Computed values

harmonic transition-state theory on RPBE//rev-vdW-DF2 run on splitting of surface-bound SiClF3 into surface-bound SiF3 and one chlorine adatom on the nickel/silicon-terminated (010) face of NiSi (b the shortest axis, c the longest) finished: log10 of the backward rate constant in s⁻¹ (300 °C, per site at unit coverages) = 0.0, log10 of the reaction probability per collision from the gas (300 °C) = -11.6
harmonic transition-state theory on RPBE//rev-vdW-DF2 run on reaction AlH(CH3)2* + CuI* → AlH(CH3)2I* + Cu* on Al/Cu-terminated θ-CuAl2(101) (remark: a bond is so stretched that an adsorbate may be little more than its pieces) finished: log10 of the backward rate constant in s⁻¹ (300 °C, per site at unit coverages) = 7.3
harmonic transition-state theory on rev-vdW-DF2 run on dissociation of adsorbed NH3 to adsorbed NH2 and H on Mo(110) with 2.3 preadsorbed acetylacetonate ligands per nm², 1.75 nm² cell, acac: acetylacetonate (remark: this method missed its lab check on clean surfaces' barriers; the layer rearranges into a lower form than its reference; the layer has a lower arrangement that the search missed) finished: log10 of the backward rate constant in s⁻¹ (300 °C, per site at unit coverages) = 0.5
harmonic transition-state theory on rev-vdW-DF2 run on reaction Ti(HN(CH3)2)CpN* → TiCpN* + HN(CH3)2* on N/Ti-terminated TiN(100) (remark: this method missed its lab check on barriers; a lower minimum than the products' lies just after the saddle) finished: log10 of the backward rate constant in s⁻¹ (300 °C, per site at unit coverages) = 3.9
harmonic transition-state theory on optB88-vdW//rev-vdW-DF2 run on elementary step SiHI3* → SiI3* + H* on Si-terminated MoSi2(10-11) (hexagonal phase) (remark: the same calculation in rev-vdW-DF2 missed its lab check on barriers; the surface itself rearranges; an adsorbate has partly split; the saddle is mainly another motion than the bond's breaking; further bonds break past the saddle) finished: log10 of the backward rate constant in s⁻¹ (300 °C, per site at unit coverages) = 1.8
harmonic transition-state theory on RPBE//rev-vdW-DF2 run on reaction Ir(MeCp)(cod)* → Ir(cyclo[CCH2CH2CHCHCH2CH2CH])(MeCp)* + H* on Ir(111) precovered with 3.7 N per nm², 1.61 nm² cell, cod: 1,5-cyclooctadiene (remark: an adsorbate's ring lies on the surface, and has nearly left its metal) finished: log10 of the backward rate constant in s⁻¹ (300 °C, per site at unit coverages) = 5.5
harmonic transition-state theory on optB88-vdW//rev-vdW-DF2 run on the reaction SiH2Cl2* → SiHCl2* + H* on Co/Si-terminated CoSi(100) precovered with 3.2 Me-amd per nm², 1.56 nm² cell, Me-amd: N,N'-dimethylacetamidinate (remark: the same calculation in rev-vdW-DF2 missed its lab check on clean surfaces' barriers; the layer rearranges into a lower form than its reference; the layer has a lower arrangement that the search missed; only an estimate, as no saddle converged) finished: log10 of the backward rate constant in s⁻¹ (300 °C, per site at unit coverages) = 7.3
harmonic transition-state theory on rev-vdW-DF2 run on AlH(CH3)2* → AlH(CH3)* + CH3* over Al3Sc(111) terminated by Al and Sc, N(CH3)2 precoverage 4.3 nm⁻², 1.16 nm² cell (remark: this method missed its lab check on clean surfaces' barriers; the layer rearranges into a higher form than its reference, and a lower one may exist; the barrier may be far too high, as the path may not begin at the reactant's lowest pose; the surface itself rearranges) finished: log10 of the backward rate constant in s⁻¹ (300 °C, per site at unit coverages) = 0.1
harmonic transition-state theory on optB88-vdW//rev-vdW-DF2 run on the reaction Hf(NH3)Cl* → Hf(NH3)* + Cl* on Hf/N-terminated HfN(100) (remark: the same calculation in rev-vdW-DF2 missed its lab check on barriers; a lower minimum than the products' lies just after the saddle) finished: log10 of the backward rate constant in s⁻¹ (300 °C, per site at unit coverages) = 11.3
harmonic transition-state theory on optB88-vdW//rev-vdW-DF2 run on Ru(PF3)3(ads) → Ru(PF3)2(ads) + PF3(ads) on Ru(0001) (remark: the same calculation in rev-vdW-DF2 missed its lab check on barriers; a ligand is bound by another atom than usual; an earlier saddle may be higher) finished: log10 of the backward rate constant in s⁻¹ (300 °C, per site at unit coverages) = 8.0
harmonic transition-state theory on optB88-vdW//rev-vdW-DF2 run on RhCl(PF3)2(ads) → RhCl(PF3)(ads) + PF3(ads) on Rh(211) (remark: the same calculation in rev-vdW-DF2 missed its lab check on barriers; it probably has a faster way to split; no saddle, as the path falls straight to the products) finished: log10 of the backward rate constant in s⁻¹ (300 °C, per site at unit coverages) = 6.0, log10 of the reaction probability per collision from the gas (300 °C) = 0.0
harmonic transition-state theory on optB88-vdW//rev-vdW-DF2 run on elementary step Si3H8* → SiH3SiH2* + SiH3* over the Si termination of Mo3Si(110) in the presence of preadsorbed iodine (5.9 atoms/nm²), 1.35 nm² cell (remark: the same calculation in rev-vdW-DF2 missed its lab check on clean surfaces' barriers; an adsorbed state may be short-lived; the layer rearranges into a higher form than its reference, and a lower one may exist; no saddle, and the path may rise further) finished: log10 of the backward rate constant in s⁻¹ (300 °C, per site at unit coverages) = 4.6